First-principles data

[GGA-PBEsol] platinum cluster (n = 5) on a bare AlN(10-10) substrate, lowest form found, unreacted with the surface (remark: the same calculation in r2SCAN+rVV10 missed its lab check; a larger cell may hold a lower, longer shape; the program warned about an electronic state): average binding energy per atom of the supported cluster, free-atom reference (positive = bound) = 5.32 eV
[r2SCAN+rVV10] imidazole adsorbed on α-cristobalite SiO2(101) with 2.4 OSiMe3 and 2.4 OH per nm², coverage 0.61 per nm², intact (remark: one of several forms of this termination): shortest H-bond distance r(H···N), surface O-H donor = 1.72 angstrom, largest C-N bond length change upon adsorption = -0.010 angstrom
[PBEsol on HSE06 geometries] SiO2 on 4H-SiC(1-100), Si dangling bond (backed by three C) with added F (charge 0; 0.5 Å into the amorphous SiO2 from the interface; nearest its centre are F at 0.8 Å, Si at 0.8 Å and C at 2.2 Å) in a stack (remark: atoms' shifts narrowly missed their lab check; one small model of the interface): change in initial-state Si 2p binding energy caused by the defect at one atom 0.8 Å from its centre = 0.66 eV, defect-induced ΔEB(C 1s) (initial state, averaged over 2 atoms 2.2 Å from the defect center) = 0.03 eV, change in initial-state C 1s binding energy caused by the defect at one atom 2.3 Å from its centre = 0.04 eV, change in initial-state O 1s binding energy caused by the defect at one atom 3.0 Å from its centre = -0.06 eV, change in initial-state Si 2p binding energy caused by the defect at one atom 3.0 Å from its centre = 0.03 eV, defect-induced ΔEB(O 1s) (initial state, averaged over 3 atoms 3.1 Å from the defect center) = -0.05 eV
[optB88-vdW//r2SCAN+rVV10] a-Ta2O5 with a surface OH coverage of 4.7 per nm², reaction O-H* + hexyne → O-(hexyne·H)* (hexyne = 3-hexyne), 1.27 nm² cell (remark: r2SCAN+rVV10 missed its lab check on barriers; a lower path may exist; one patch of a glass that a learned potential made; the saddle may be that of another motion; the slab has a lower form): ΔE‡ (from the adsorbed state) = 1.42 eV, ETS relative to the separated reactants = 0.32 eV
[optB88-vdW//r2SCAN+rVV10] amorphous Si3N4 with surface densities of 4.3 NH2 and 4.3 NH per nm², reaction [C5H9O2]* + Ru(EtCp)2 → EtCp* + [C5H9O2]Ru(EtCp) (Ru(EtCp)2 = bis(ethylcyclopentadienyl)ruthenium) at a full inhibitor layer of pivalic acid (bound by tBuCOOH + NH2* → C5H9O2* + NH3; 3.4 per nm²), 1.16 nm² cell (remark: not checked against measurements; from a constrained structure, not a true saddle; its edge-sharing tetrahedra may be unusually reactive; one patch of a glass that a learned potential made; other bonds change too; the slab has a lower form): ETS relative to the separated reactants = 8.37 eV, ΔE‡ (from the adsorbed state) = 9.22 eV
[rev-vdW-DF2] isolated Mo_ad on θ-TaN(0001) (clean, Ta termination): nearest Ta neighbor distance in the transition-state geometry of the most favorable hop = 2.47 angstrom, adatom height at the transition state of the easiest hop, relative to the clean surface's outermost atom = 1.92 angstrom, Bader charge at the transition state of the lowest-barrier hop = -0.37 e, unsigned Hirshfeld spin moment of the adatom in the transition state for the easiest hop = 0.00 μB
[ωB97M-V without VV10//ωB97X-D3(BJ)] gaseous Os(OH)3, name: trihydroxoosmium: electric dipole moment = 1.28 D
[rev-vdW-DF2] (C2H5)C5H5(a) → (C2H5)C5H4(a) + H(a) on cobalt (0001), EtCpH: 1-ethylcyclopentadiene: transition-state C–H bond length for the bond being broken = 1.42 angstrom, magnitude of the TS imaginary frequency with the slab atoms held fixed = 826 1/cm, net charge on the adsorbate at the saddle point (Bader partitioning) = -0.53 e, E_ZPE(TS) − E_ZPE(IS) = -0.12 eV
[PBE0-D3(BJ)] gas-phase reaction Sc(NHMe)3 → Sc(NHMe)2 + NHMe: interatomic distance from scandium to the nitrogen atom of the leaving ligand in the reactant = 1.997 angstrom, sum of Wiberg-Mayer bond orders to the leaving ligand = 0.92, inverse compliance constant of the breaking bond = 257 N/m, Bader fragment charge of the leaving ligand before dissociation = -0.66 e, electronic dissociation energy to unrelaxed fragments = 392 kJ mol⁻¹
[optB88-vdW//r2SCAN+rVV10] amorphous RuO2 film on Ru(0001) bearing 3.8 OH/nm² (model of the native oxide on Ru), reaction HfCl4 → HfCl3* + Cl* at a full inhibitor layer of acetylacetone (enol) (bound by Hacac + OH* → C5H7O2* + H2O; 2.5 per nm²), 1.57 nm² cell (remark: not checked against measurements; its electronic state is in doubt; one patch of a glass that a learned potential made): ETS relative to the separated reactants = -0.80 eV, ΔE‡ (from the adsorbed state) = 0.96 eV, inhibitor-induced shift in transition-state energy (inhibited minus uninhibited surface, each at its best site) = 1.06 eV, ΔE, separated reactants → adsorbed products = -1.65 eV
[r2SCAN+rVV10//rev-vdW-DF2] the reaction Mo(C6H6)2(g) + 6 O2(g) → Mo(s) + C6H6(g) + 6 CO2(g) + 3 H2(g) (remark: this method missed its lab check, putting depositions too far uphill): electronic reaction energy ΔEr = -24.61 eV, free energy change of the reaction at 200 °C, 1 bar of each gas = -26.68 eV, free energy change of the reaction at 300 °C, 1 bar of each gas = -27.05 eV, free energy change of the reaction at 400 °C, 1 bar of each gas = -27.42 eV
[DD-RSH-CAM] α-Al2O3 (space group R-3c), Fe on Al's site (remark: less sure for a partly filled d or f shell; the host's gap may be too wide; this method missed its lab check): trap level Et − Ev (0/+1) = 1.52 eV, donor ionization energy (0/+1) = 8.46 eV, acceptor ionization energy (-1/0) = 5.83 eV, trap depth Ec − Et (-1/0) = 4.15 eV
[rev-vdW-DF2//PBE0-D3(BJ)] gas-phase reaction Si(CH3)3(OC(CH3)(CHC(CH3)(O))) → Si(CH3)3(OH) + CH3C(O)CHCCH2 (remark: not checked against measurements): ΔHr(T = 298 K) = 122.9 kJ mol⁻¹
[B2GP-PLYP-D3(BJ)//ωB97X-D3(BJ)] gaseous Rh(iPr-amd)(CO), name: carbonyl(N,N'-diisopropylacetamidinato)rhodium (remark: not checked against measurements; spin-contaminated): vertical ionization potential = 7.36 eV
[GGA-PBEsol] Ir self-diffusion along the coincidence interface of Ir(111) with TiN(001), matched at 16:11 surface cells, rotated by 4.3°, TiN strained by 3.6% and 0.3% (remark: the same calculation in r2SCAN missed its lab check; an idealized interface): Em of the Ir vacancy along [-101] = 1.37 eV, Em of the Ir vacancy along [1-21] = 1.37 eV, Ir self-interstitial migration energy along [-101] = 1.57 eV, Ir self-interstitial migration energy along [1-21] = 1.57 eV
[harmonic transition-state theory on RPBE//rev-vdW-DF2] splitting of COOH* into co-products CO* and OH* on the (0001) face of ruthenium: base-10 logarithm of the forward reaction rate constant in s⁻¹ at 200 °C = 9.4, base-10 logarithm of the forward reaction rate constant in s⁻¹ at 300 °C = 10.2, base-10 logarithm of the forward reaction rate constant in s⁻¹ at 400 °C = 10.7, base-10 logarithm of the per-site reverse rate constant in s⁻¹ at 300 °C and unit coverages = 1.9